| Crystal | Symmetry | Method | Energy of formation [eV/atom] |
|---|---|---|---|
| TiTaRuPt | Pmmm | PBE | -0.57 |
| CrCuF4 | I41md, no. 109 | PBE+U | -2.39 |
| WVNbSe8 | Cm, no. 8 | PBEsol | -0.17 |
| Ca2BVO6 | R3, no. 146 | PBEsol | -2.69 |